Computed values

| Crystal | Symmetry | Case | Functional | Result |
|---|---|---|---|---|
| Ga₂TeSe | R3m | -1% (0001) biaxial strain | PBE+D3(BJ) | lowest zone-center optical phonon frequency (negative if imaginary) 50.53 1/cm |
| MnFePt₃Ni₃ | Pmm2 | - | LAK | density of states N(E) averaged over approximately EF ± 0.2 eV 0.352 states/eV per atom; spin polarization near EF -19.43 %; largest atomic spin magnetic moment 3.870 μB |
| AgCrS₂ | C2/m | (001)-plane biaxial strain: +2.4%, cell clamped out of plane | AM05 | theoretical band gap 0.39 eV |
| TaNb₂SbO₁₀ | P4mm | - | PBE | me* 0.38 m_e |